{"compound": "bare NiSi (010) substrate (Pnma axes, b < a, c)", "system": "surface Ni atom (bonded to 4 Si, and to C of the adsorbate; 0.2 Å above the adsorbate-free surface's top heavy atom) beside intact adsorbed Mo(CO)6, areal coverage of 0.89 per square nanometer", "method": "PBEsol ΔSCF on r2SCAN+rVV10 geometries", "remark": "its lab check passed, but had no case like this; the thin slab distorts; the surface is metastable, as it has a lower form; at best metastable, as a reacted form is lower; a bond of the surface opens", "nickel 2p3/2 core-electron binding energy shift (ΔCEBE) from the same level in the substrate [eV]": -0.03}